Simulation summary

hybrid DFT (HSE06) predicts that Mn₃Ru [Pm3̄m] (remark: doubtful) has a calculated band gap Eg of 0.00 eV.